First-principles data

r2SCAN+rVV10 gives the rubidium potassium lithium iodide RbKLiI3 (C2/m, #12) a mean Bader basin volume (Rb) of 29.9 Å³, a mean Bader basin volume (K) of 23.3 Å³, a mean Bader basin volume (Li) of 4.8 Å³ and a mean Bader basin volume (I) of 59.4 Å³.
r2SCAN+rVV10 gives C10H11N3O5 (P-1, #2) a mean Bader basin volume (C) of 8.5 Å³, a mean Bader basin volume (H) of 4.5 Å³, a mean Bader basin volume (O) of 17.3 Å³ and a mean Bader basin volume (N) of 11.5 Å³.
r2SCAN+rVV10 predicts that SrTeSe3 (Pnma) has a mean Bader basin volume (Sr) of 21.0 Å³, a mean Bader basin volume (Te) of 24.4 Å³ and a mean Bader basin volume (Se) of 34.0 Å³.
r2SCAN+rVV10 gives C13H12F3IN2 (P-1, #2) a mean Bader basin volume (C) of 9.8 Å³, a mean Bader basin volume (H) of 6.5 Å³, a mean Bader basin volume (N) of 12.9 Å³, a mean Bader basin volume (I) of 41.6 Å³ and a mean Bader basin volume (F) of 15.7 Å³.
r2SCAN+rVV10 gives Tl3YSn2Se6 (C2/m) a mean Bader basin volume (Tl) of 30.1 Å³, a mean Bader basin volume (Y) of 15.4 Å³, a mean Bader basin volume (Sn) of 20.0 Å³ and a mean Bader basin volume (Se) of 31.5 Å³.
r2SCAN gives the barium gallium silicide Ba5GaSi2 (I4/mcm, #140) a mean Bader basin volume (Ba) of 35.3 Å³, a mean Bader basin volume (Ga) of 58.0 Å³ and a mean Bader basin volume (Si) of 39.4 Å³.
r2SCAN+rVV10 predicts that the niobium telluride Nb5Te8 (P312, #149) has a mean Bader basin volume (Nb) of 16.4 Å³ and a mean Bader basin volume (Te) of 31.7 Å³.
r2SCAN predicts that NaGdP2S6 (P-1, #2) has a mean Bader basin volume (Na) of 10.4 Å³, a mean Bader basin volume (Gd) of 16.8 Å³, a mean Bader basin volume (P) of 10.6 Å³ and a mean Bader basin volume (S) of 30.3 Å³.
r2SCAN+rVV10 predicts that γ-CuI has a mean Bader basin volume (Cu) of 16.4 Å³ and a mean Bader basin volume (I) of 37.1 Å³.
r2SCAN gives Pd4BBi (C2/c, #15) a mean Bader basin volume (Pd) of 16.8 Å³, a mean Bader basin volume (B) of 6.3 Å³ and a mean Bader basin volume (Bi) of 20.9 Å³.
r2SCAN+U predicts that Ce2O2IBr (P4mm) has a mean Bader basin volume (Ce) of 19.4 Å³, a mean Bader basin volume (O) of 13.0 Å³, a mean Bader basin volume (I) of 46.1 Å³ and a mean Bader basin volume (Br) of 37.5 Å³.
r2SCAN predicts that TmCo6Ge6 (P6/mmm) has a mean Bader basin volume (Tm) of 13.4 Å³, a mean Bader basin volume (Co) of 11.5 Å³ and a mean Bader basin volume (Ge) of 14.8 Å³.
r2SCAN predicts that the vanadium phosphide V4P3 (Cmcm, #63) has a mean Bader basin volume (V) of 9.8 Å³ and a mean Bader basin volume (P) of 17.8 Å³.
r2SCAN+U gives YbFePoO6 (P-31c) a mean Bader basin volume (Yb) of 12.7 Å³, a mean Bader basin volume (Fe) of 7.6 Å³, a mean Bader basin volume (Po) of 11.6 Å³ and a mean Bader basin volume (O) of 13.9 Å³.
r2SCAN predicts that TaFeRhZn (F-43m) has a mean Bader basin volume (Ta) of 13.6 Å³, a mean Bader basin volume (Fe) of 12.8 Å³, a mean Bader basin volume (Rh) of 17.7 Å³ and a mean Bader basin volume (Zn) of 11.7 Å³.
r2SCAN+rVV10 gives the Ra-Mn-Bi compound RaMnBi2 (I4/mmm, #139) a mean Bader basin volume (Ra) of 33.6 Å³, a mean Bader basin volume (Mn) of 17.8 Å³ and a mean Bader basin volume (Bi) of 42.5 Å³.
r2SCAN+rVV10 gives the potassium lithium cadmium chloride K2LiCdCl5 (Cmc2_1, #36) a mean Bader basin volume (K) of 20.5 Å³, a mean Bader basin volume (Li) of 3.6 Å³, a mean Bader basin volume (Cd) of 16.1 Å³ and a mean Bader basin volume (Cl) of 32.8 Å³.
r2SCAN gives CrPaS4 (C2/c) a mean Bader basin volume (Cr) of 9.7 Å³, a mean Bader basin volume (Pa) of 19.0 Å³ and a mean Bader basin volume (S) of 27.6 Å³.
r2SCAN predicts that the scandium zinc carbide Sc3ZnC2 (P6_3/mmc, #194) has a mean Bader basin volume (Sc) of 10.6 Å³, a mean Bader basin volume (Zn) of 27.2 Å³ and a mean Bader basin volume (C) of 18.1 Å³.
r2SCAN gives the Y-Ir-Al compound Y2IrAl (P2_1/m, #11) a mean Bader basin volume (Y) of 17.3 Å³, a mean Bader basin volume (Ir) of 36.0 Å³ and a mean Bader basin volume (Al) of 23.4 Å³.
r2SCAN predicts that RbNa2B6O10Cl (P2_12_12_1, #19) has a mean Bader basin volume (Rb) of 27.9 Å³, a mean Bader basin volume (Na) of 9.6 Å³, a mean Bader basin volume (B) of 1.4 Å³, a mean Bader basin volume (O) of 15.7 Å³ and a mean Bader basin volume (Cl) of 41.6 Å³.
r2SCAN+rVV10 gives C22H12N2 (P2_1/c, #14) a mean Bader basin volume (C) of 10.6 Å³, a mean Bader basin volume (H) of 6.5 Å³ and a mean Bader basin volume (N) of 17.2 Å³.
r2SCAN predicts that the Ca-Mg-Sn compound CaMg5Sn2 (Immm, #71) has a mean Bader basin volume (Ca) of 17.6 Å³, a mean Bader basin volume (Mg) of 11.9 Å³ and a mean Bader basin volume (Sn) of 58.2 Å³.
r2SCAN+rVV10 predicts that CuAsTe2 (Pnma) has a mean Bader basin volume (As) of 24.4 Å³, a mean Bader basin volume (Cu) of 16.1 Å³ and a mean Bader basin volume (Te) of 32.9 Å³.